Calculated properties

Task: estimate the DFT-r2SCAN result for a free-standing (111) slab, 1.24 nm thick, of titanium disilicide (Fddd) (with a the shortest axis and c the longest, 20 atomic layers, both faces Si-terminated and cut 0.28 Å above the next Si layer, 300 K, current along [10-1]) (remark: not checked against measurements; partly reconstructed from the ideal cut).
Answer: ballistic conductance per width 6.14 G₀/nm, ballistic conductance per cross-sectional area 0.384 ×10¹⁵ S/m², ratio to the bulk's ballistic conductance per area 0.658 and ratio to the bulk's conductivity (at the same constant relaxation time) 0.340

Q: What does RPBE on rescaled r²SCAN geometries give for a free-standing 1.14 nm thick (110) film of WSi2 (I4/mmm) (5 atomic layers, 300 K, current along [1-1-1]) (remark: not checked against measurements)?
A: The ballistic conductance per width (Fermi level shifted by -0.2 eV) is 8.26 G₀/nm, the ballistic conductance per width (Fermi level shifted by -0.1 eV) is 8.02 G₀/nm, the ballistic conductance per width (Fermi level shifted by +0.1 eV) is 6.42 G₀/nm and the ballistic conductance per width (Fermi level shifted by +0.2 eV) is 6.86 G₀/nm.

Q: What does RPBE on rescaled PBEsol geometries give for a free-standing (100) slab, 0.39 nm thick, of platinum (Fm3̄m) (2 atomic layers, 300 K, current along [001]) (remark: not checked against measurements)?
A: The ballistic conductance per width is 8.26 G₀/nm, the ballistic conductance per cross-sectional area is 1.60 ×10¹⁵ S/m², the ratio to the bulk's ballistic conductance per area is 0.778 and the ratio to the bulk's conductivity (at the same constant relaxation time) is 0.569.

Task: estimate the DFT-r2SCAN result for a free-standing (110) slab, 1.81 nm thick, of moly disilicide (I4/mmm) (8 atomic layers, with 5.6 F atoms/nm² adsorbed in an ordered layer on the top face, 300 K, current along [1-1-1]) (remark: not checked against measurements).
Answer: ballistic conductance per width (Fermi level shifted by -0.2 eV) 7.71 G₀/nm, ballistic conductance per width (Fermi level shifted by -0.1 eV) 6.74 G₀/nm, ballistic conductance per width (Fermi level shifted by +0.1 eV) 5.14 G₀/nm and ballistic conductance per width (Fermi level shifted by +0.2 eV) 5.21 G₀/nm

Task: estimate the PBEsol + non-self-consistent spin-orbit coupling on rescaled r²SCAN geometries result for a free-standing (0001) slab, 0.48 nm thick, of molybdenum monophosphide (P6̄m2) (3 atomic layers, both faces P-terminated, 300 K, current along [1-100]) (remark: not checked against measurements; a lower magnetic state may have been missed).
Answer: ballistic conductance per width (Fermi level shifted by -0.2 eV) 7.81 G₀/nm, ballistic conductance per width (Fermi level shifted by -0.1 eV) 7.26 G₀/nm, ballistic conductance per width (Fermi level shifted by +0.1 eV) 7.84 G₀/nm and ballistic conductance per width (Fermi level shifted by +0.2 eV) 7.29 G₀/nm

Q: What does PBEsol + non-self-consistent spin-orbit coupling on rescaled r²SCAN geometries give for a free-standing (110) slab, 1.72 nm thick, of PtAl intermetallic (P2₁3) (30 atomic layers, both faces Al-terminated and cut 0.65 Å above the next Al/Pt layer, 300 K, current along [001]) (remark: not checked against measurements)?
A: The ballistic conductance per width (Fermi level shifted by -0.2 eV) is 6.05 G₀/nm, the ballistic conductance per width (Fermi level shifted by -0.1 eV) is 6.02 G₀/nm, the ballistic conductance per width (Fermi level shifted by +0.1 eV) is 6.66 G₀/nm and the ballistic conductance per width (Fermi level shifted by +0.2 eV) is 5.98 G₀/nm.

Q: What does PBEsol on rescaled r²SCAN geometries give for a free-standing (110) slab, 3.98 nm thick, of elemental tantalum (Im3̄m) (17 atomic layers, 300 K, current along [1-1-1]) (remark: not checked against measurements)?
A: The ballistic conductance per width (Fermi level shifted by -0.2 eV) is 82.4 G₀/nm, the ballistic conductance per width (Fermi level shifted by -0.1 eV) is 78.1 G₀/nm, the ballistic conductance per width (Fermi level shifted by +0.1 eV) is 69.2 G₀/nm and the ballistic conductance per width (Fermi level shifted by +0.2 eV) is 66.4 G₀/nm.

Q: What does PBEsol + non-self-consistent spin-orbit coupling on rescaled r²SCAN geometries give for a free-standing (110) slab, 4.04 nm thick, of wolfram (Im3̄m) (18 atomic layers, 300 K, current along [001]) (remark: not checked against measurements)?
A: The ballistic conductance per width is 48.5 G₀/nm, the ballistic conductance per cross-sectional area is 0.936 ×10¹⁵ S/m², the ratio to the bulk's ballistic conductance per area is 1.05 and the ratio to the bulk's conductivity (at the same constant relaxation time) is 0.953.

Task: estimate the DFT-r2SCAN result for a free-standing (100) slab, 0.43 nm thick, of dimolybdenum nitride (I4₁/amd) (2 atomic layers, 300 K, current along [001]) (remark: not checked against measurements).
Answer: ballistic conductance per width 5.36 G₀/nm, ballistic conductance per cross-sectional area 0.977 ×10¹⁵ S/m², ratio to the bulk's ballistic conductance per area 1.14 and ratio to the bulk's conductivity (at the same constant relaxation time) 0.831

Task: estimate the PBEsol + non-self-consistent spin-orbit coupling on rescaled r²SCAN geometries result for a free-standing (111) slab, 1.18 nm thick, of molybdenum (Im3̄m) (13 atomic layers, 300 K, current along [10-1]) (remark: not checked against measurements).
Answer: ballistic conductance per width (Fermi level shifted by -0.2 eV) 10.0 G₀/nm, ballistic conductance per width (Fermi level shifted by -0.1 eV) 9.24 G₀/nm, ballistic conductance per width (Fermi level shifted by +0.1 eV) 6.62 G₀/nm and ballistic conductance per width (Fermi level shifted by +0.2 eV) 8.10 G₀/nm

Q: What does RPBE on rescaled r²SCAN geometries give for a free-standing (111) slab, 1.27 nm thick, of cobalt monosilicide (P2₁3) (20 atomic layers, unlike faces with the top one Co-terminated and cut 0.71 Å above the next Si layer, 300 K, current along [10-1]) (remark: not checked against measurements; functionals differ widely on its moments)?
A: The ballistic conductance per width (Fermi level shifted by -0.2 eV) is 2.53 G₀/nm, the ballistic conductance per width (Fermi level shifted by -0.1 eV) is 2.19 G₀/nm, the ballistic conductance per width (Fermi level shifted by +0.1 eV) is 3.44 G₀/nm and the ballistic conductance per width (Fermi level shifted by +0.2 eV) is 2.74 G₀/nm.

Q: What does PBEsol + non-self-consistent spin-orbit coupling on rescaled r²SCAN geometries give for a free-standing 1.09 nm thick (110) film of Ir (Fm-3m) (8 atomic layers, with 9.5 Cl atoms/nm² adsorbed in an ordered layer on the top face, 300 K, current along [001]) (remark: not checked against measurements; functionals differ widely on its moments; the adsorbed atoms are so close that they probably repel and overlap)?
A: The ballistic conductance per width (Fermi level shifted by -0.2 eV) is 11.2 G₀/nm, the ballistic conductance per width (Fermi level shifted by -0.1 eV) is 11.2 G₀/nm, the ballistic conductance per width (Fermi level shifted by +0.1 eV) is 13.7 G₀/nm and the ballistic conductance per width (Fermi level shifted by +0.2 eV) is 13.6 G₀/nm.

Q: What does RPBE on rescaled r²SCAN geometries give for a free-standing (111) slab, 1.89 nm thick, of scandium trialuminide (Pm3̄m) (8 atomic layers, with 3.5 N atoms/nm² adsorbed in an ordered layer on the top face, 300 K, current along [1-21]) (remark: not checked against measurements)?
A: The ballistic conductance per width is 8.40 G₀/nm, the ballistic conductance per cross-sectional area is 0.341 ×10¹⁵ S/m², the ratio to the bulk's ballistic conductance per area is 0.612, the ratio to the bulk's conductivity (at the same constant relaxation time) is 0.333 and the ratio to the clean film's ballistic conductance (along the same crystal direction) is 0.915.

Q: What does DFT-r2SCAN give for a free-standing (110) slab, 1.21 nm thick, of nickel monoaluminide (Pm3̄m) (6 atomic layers, with 8.6 Cl atoms/nm² adsorbed in an ordered layer on the top face, 300 K, current along [1-10]) (remark: not checked against measurements; the adsorbed atoms are so close that they probably repel and overlap)?
A: The ballistic conductance per width (Fermi level shifted by -0.2 eV) is 9.91 G₀/nm, the ballistic conductance per width (Fermi level shifted by -0.1 eV) is 9.64 G₀/nm, the ballistic conductance per width (Fermi level shifted by +0.1 eV) is 11.1 G₀/nm and the ballistic conductance per width (Fermi level shifted by +0.2 eV) is 11.1 G₀/nm.

Q: What does DFT-r2SCAN give for a free-standing (110) slab, 0.99 nm thick, of copper dialuminide (I4/mcm) (9 atomic layers, both faces Al-terminated and cut 1.35 Å above the next Al layer, 300 K, current along [1-1-1]) (remark: not checked against measurements)?
A: The ballistic conductance per width (Fermi level shifted by -0.2 eV) is 12.5 G₀/nm, the ballistic conductance per width (Fermi level shifted by -0.1 eV) is 11.7 G₀/nm, the ballistic conductance per width (Fermi level shifted by +0.1 eV) is 12.3 G₀/nm and the ballistic conductance per width (Fermi level shifted by +0.2 eV) is 11.1 G₀/nm.

Task: estimate the PBEsol on rescaled r²SCAN geometries result for a free-standing (101̄0) slab, 0.47 nm thick, of osmium (P6₃/mmc) (4 atomic layers, both faces Os-terminated and cut 0.79 Å above the next layer, 300 K, current along [0001]) (remark: not checked against measurements).
Answer: ballistic conductance per width (Fermi level shifted by -0.2 eV) 9.82 G₀/nm, ballistic conductance per width (Fermi level shifted by -0.1 eV) 9.32 G₀/nm, ballistic conductance per width (Fermi level shifted by +0.1 eV) 10.3 G₀/nm and ballistic conductance per width (Fermi level shifted by +0.2 eV) 9.60 G₀/nm